amorphous HfO2 with 6.7 OH per nm², reaction O-H* + Ru(EtCp)2 → O-Ru(EtCp)* + EtCpH (Ru(EtCp)2 = bis(ethylcyclopentadienyl)ruthenium) at a full inhibitor layer of bis(dimethylamino)dimethylsilane (bound by SiMe2(NMe2)2 + H* → SiC4H12N* + C2H7N; 1.7 per nm²), 1.19 nm² cell / r2SCAN+rVV10 (remark: not checked against measurements; a surface atom is drawn up, over an unknown barrier; one patch of a glass that a learned potential made; the separated products may be too high) / reaction energy from the separated reactants to the separated products: 3.40 eV
surface reaction MoOCl4(ads) + B(ads) → MoOCl3(ads) + BCl(ads) on Mo(321) / optB88-vdW//rev-vdW-DF2 (remark: this method puts whole depositions too far uphill) / reaction energy with each species adsorbed separately: -0.84 eV
the reaction Ru(EtCp)* → Ru(cyclo[C(CHCH3)CHCHCHCH])* + H* on Ru/Si-terminated CsCl-type RuSi(110) / r2SCAN+rVV10//rev-vdW-DF2 (remark: this method puts whole depositions too far uphill) / reaction energy with each species adsorbed separately: 0.53 eV
reaction W(CH3NCH2)(N(CH3)2)* → W(N(CH3)2)* + CH3NCH2* on Si-terminated tetragonal WSi2(112) / r2SCAN+rVV10//rev-vdW-DF2 (remark: this method puts whole depositions too far uphill; the surface itself rearranges) / reaction energy with each species adsorbed separately: 0.58 eV
reaction Ti(N(CH3)2)2Cl* + AlH(CH3)2Cl* → TiH(N(CH3)2)2Cl* + Al(CH3)2Cl* on Al-terminated γ-TiAl(110) / r2SCAN+rVV10//rev-vdW-DF2 (remark: this method puts whole depositions too far uphill; a bond is so stretched that an adsorbate may be little more than its pieces; the slab's lower magnetic state isn't used) / reaction energy with each species adsorbed separately: -0.33 eV
clean (0001) facet of Ru, reaction SiH3(NiPr2) → SiH2(NiPr2)* + H* (SiH3(NiPr2) = (diisopropylamino)silane) at a full inhibitor layer of aniline (bound by aniline → C6H6N* + ½ H2; 1.9 per nm²), less one molecule per cell,, A = 1.57 nm² per cell / r2SCAN+rVV10 (remark: not checked against measurements; other bonds change too) / ΔEr for forming the adsorbed products from the non-interacting reactants: -4.50 eV
non-crystalline Al2O3 with 7.2 surface OH groups per square nanometer, reaction O-H* + HfCp(OMe)3 → O-Hf(C5H5)(OMe)2* + MeOH (HfCp(OMe)3 = (cyclopentadienyl)trimethoxohafnium), A = 1.11 nm² per cell / ωB97M-V//r2SCAN+rVV10 (remark: not checked against measurements; one patch of a glass that a learned potential made; the slab has a lower form) / ΔEr for forming the adsorbed products from the non-interacting reactants: -2.03 eV / reaction energy from the separated reactants to the separated products: -1.72 eV / E_des of the gaseous product: 0.31 eV
the reaction Mo(OH)N* + H* → MoN* + H2O* on Mo/N-terminated β-Mo2N(001) / RPBE//rev-vdW-DF2 (remark: this method puts whole depositions too far uphill) / reaction energy with each species adsorbed separately: 1.59 eV
NiAl(110) surface carrying 4.3 Br atoms per nm² on its terrace, etch step *AlBr + *Br → AlBr2(g) (the Al is an adatom, and takes Br from the terrace), surface area of 0.92 nm² per cell / r2SCAN+rVV10 (remark: not checked against measurements; the open-shell product is less sure) / ΔE_rxn (to separated products): 3.16 eV / desorption energy of the volatile product: 3.38 eV / E_des (from the most stable adsorbed form found): 3.50 eV
surface reaction BH3(ads) + Cl(ads) → BH2(ads) + HCl(ads) on Rh(111) / r2SCAN+rVV10//rev-vdW-DF2 (remark: not checked against measurements; the slab's lower magnetic state isn't used) / reaction energy with each species adsorbed separately: 1.62 eV
the reaction Ti(N(CH3)2)2(NH3)Cl* → Ti(N(CH3)2)2(NH3)* + Cl* on N/Ti-terminated TiN(100) / rev-vdW-DF2 (remark: this method puts whole depositions too far uphill) / reaction energy with each species adsorbed separately: 0.75 eV
hydrogenated a-SiCN containing 39 atom % H (Si36N22C28H54 supercell), reaction Si-C + NH3 → Si-NH2 + H-C of one molecule with one Si-C bond, mean of representative bonds, n = 3 / PBE0-D3(BJ) on r2SCAN+rVV10 geometries (remark: the same calculation in r2SCAN+rVV10 missed its lab check on reaction energies; the glass is a bond-switching model) / E(product) − E(empty glass) − E(free molecule): 1.46 eV
reaction cyclo[C(CH2CH3)CH2CH2CHCH]* → EtCpH* + H* on Ni/Si-terminated NiSi(111), EtCpH: 1-ethylcyclopentadiene / RPBE//rev-vdW-DF2 (remark: not checked against measurements) / reaction energy with each species adsorbed separately: 0.25 eV
reaction AlH(iPr-amd)* → Al(iPr-amd)* + H* on Al/Co-terminated CoAl(110), iPr-amd: N,N'-diisopropylacetamidinate / rev-vdW-DF2 (remark: this method puts whole depositions too far uphill) / reaction energy with each species adsorbed separately: -0.04 eV
otherwise clean Si(001)-2×1 with rebonded SB steps, reaction CH3* + H* → CH4(g) (recombinative desorption) at the two atoms of the upper terrace's last dimer (Si-CH3 and Ge-H), 4.73 nm² cell / rev-vdW-DF2//r2SCAN+rVV10 (remark: not checked against measurements; a structure isn't fully relaxed; its electronic state is in doubt; the steps were kept buckled, though a level form with spins is lower in some methods) / pre-desorption reaction energy (to adsorbed products): 1.09 eV
amorphous Si3N4 with 4.3 NH2 and 4.3 NH per nm², reaction N-H* + Si(nPr)Cl3 → N-Si(nPr)Cl2* + HCl (Si(nPr)Cl3 = trichloro(propyl)silane), 1.16 nm² cell / ωB97M-V//r2SCAN+rVV10 (remark: not checked against measurements; its edge-sharing tetrahedra may be unusually reactive; one patch of a glass that a learned potential made; the slab has a lower form) / ΔEr for forming the adsorbed products from the non-interacting reactants: -0.46 eV / reaction energy from the separated reactants to the separated products: -0.20 eV / E_des of the gaseous product: 0.26 eV
reaction Ni(iPr-amd)2* → Ni(iPr-amd)* + iPr-amd* on Ni-terminated δ-Ni2Si(100) (axes b < a < c), iPr-amd: N,N'-diisopropylacetamidinate / RPBE//rev-vdW-DF2 (remark: this method puts whole depositions too far uphill) / reaction energy with each species adsorbed separately: -1.78 eV
adsorbate-free In0.5Ga0.5As(110), etch step *AsH2 + *AsH → *As + AsH3(g) (AsH3 forming from AsH2 and a neighbouring AsH; once the site has reacted with 3 HF), surface area of 1.46 nm² per cell / HSE06-D3(BJ)//r2SCAN+rVV10 (remark: not checked against measurements; the alloy is an ordered stand-in; the initial surface may have a lower form) / ΔE_rxn (to separated products): 1.79 eV / energy change of the surface reaction up to the adsorbed products, without desorption: 0.72 eV
reaction Al(Me-amd)(CH3)2* → Al(CH3)2* + Me-amd* on Ni(111), Me-amd: N,N'-dimethylacetamidinate / RPBE//rev-vdW-DF2 (remark: this method puts whole depositions too far uphill) / reaction energy with each species adsorbed separately: 0.11 eV
SiF4(ads) → SiF3(ads) + F(ads) on Si-terminated NbSi2(10-12) / rev-vdW-DF2 (remark: not checked against measurements) / reaction energy with each species adsorbed separately: -0.31 eV
the reaction CH2CHCCH* → CHCHCCH* + H* on Ir(211) / RPBE//rev-vdW-DF2 (remark: not checked against measurements) / reaction energy with each species adsorbed separately: -0.05 eV
the reaction cyclo[CH2CH2CH2CHCH]* → cyclo[CH2CH2CHCHCH]* + H* on Si-terminated Mo3Si(110) / RPBE//rev-vdW-DF2 (remark: not checked against measurements) / reaction energy with each species adsorbed separately: 0.35 eV
the reaction CH3CHCHC(CH3)O* → CH3CCHC(CH3)O* + H* on Al/Sc-terminated Al3Sc(111) / rev-vdW-DF2 (remark: not checked against measurements) / reaction energy with each species adsorbed separately: -0.17 eV
reaction ZrCp2* → Zr(cyclo[CCHCHCHCH])(Cp)* + H* on Si-terminated ZrSi2(021) (axes c < a < b) / rev-vdW-DF2 (remark: this method puts whole depositions too far uphill) / reaction energy with each species adsorbed separately: -1.19 eV